Task: estimate the DFT-r2SCAN result for an In atom (neighbours O at 2.06, 2.09, 2.10 and 2.18 Å; nearest metal In at 3.20 Å; 2.05 Å from the defect) at an O vacancy (charge +1; the missing O was bonded to 3 In; nearest metals In at 1.7 Å, In at 2.1 Å, In at 2.7 Å, In at 3.0 Å and In at 3.5 Å) in amorphous In-Ga-Zn-O (In:Ga:Zn = 10:1:1) (remark: a learned potential made the glass; the structure isn't a minimum in HSE06; this form is never the stable one in HSE06).
Answer: integrated s spin density within the atom's PAW sphere 0.012 electrons, p component of the local spin magnetization in the PAW sphere 0.030 electrons and nd↑ − nd↓ in the atom's PAW sphere 0.013 electrons

Q: What does DFT-r2SCAN give for Si-terminated fluorite CoSi2(111) with an ordered adlayer of one O atom per primitive surface cell (cut with its top layer 0.77 Å above the next (Co) layer, primitive surface cell) (remark: not checked against measurements; the layer's order was imposed; the layer has no moiré or disorder to scatter from)?
A: The fraction of electrons reflected into a different band is 0.43.

Q: What does LAK on r²SCAN geometries give for an O atom (bonded to 2 In and 2 Zn at 1.98 to 2.16 Å) in amorphous In-Ga-Zn-O (In:Ga:Zn = 3:1:2) (defect-free, quenched sample 4) (remark: such values missed their lab check; a learned potential made the glass)?
A: The nuclear quadrupole coupling constant C_Q of ¹⁷O is -2.59 MHz.

Q: What does DFT-r2SCAN give for an O atom (neighbours Ga at 1.88 Å (which has 4 O), Ga at 1.90 Å (5 O), Zn at 2.03 Å (5 O); H at 2.10 Å; 2.1 Å from the defect) at interstitial H (charge 0; as H on metal; nearest metals Zn at 1.7 Å, Ga at 1.9 Å, In at 2.9 Å, Ga at 3.1 Å and In at 3.1 Å) in amorphous In-Ga-Zn-O (In:Ga:Zn = 2:2:1) (remark: a learned potential made the glass; the structure isn't a minimum in HSE06; this form is never the stable one in HSE06)?
A: The integrated s spin density within the atom's PAW sphere is 0.006 electrons and the p component of the local spin magnetization in the PAW sphere is 0.138 electrons.

Task: estimate the scalar-relativistic r²SCAN result for a pair of neutral As and Se atoms in vacuum (lowest electronic state found, positive if the Se end is positive).
Answer: dipole at 2 Å internuclear separation -0.41 D

Task: estimate the r²SCAN + one-dimensional multiphonon theory with HSE06 coupling result for the point defect Ag_Ga in GaN (gallium mononitride) (net spin 1 μB at charge -1 and 0 μB at charge -2, in a metastable form at charge -1) (remark: the carrier changes its orbital on the way; other routes probably dominate; depends on where the coupling is taken; such values missed their lab check badly, and real capture can be far faster).
Answer: σn (direct multiphonon, 300 K, q = -1) 1.8e-22 cm²

Task: estimate the r²SCAN+rVV10 result for the band of the O-H stretch of hydrogen-bonded OH bonded to Si (3 modes per cell) at the reacting site before the step O-H* + SiMe3(NMe2) → O-SiMe3* + HNMe2 on 4H-SiC(0001), with one OH on each top Si atom (1.0 nm² cell) (remark: an idealized termination).
Answer: intensity-weighted centroid of the harmonic frequencies 3648 cm-1 and ω_harm (D in place of H) 2655 cm-1

Task: estimate the scalar-relativistic Hartree-Fock result for a pair of neutral Al and Cl atoms in vacuum (lowest electronic state found, head-on collision, by centre-of-mass energy) (remark: not checked against measurements).
Answer: r_min at 1000 eV 0.4143 Å and r_min at 3000 eV 0.2495 Å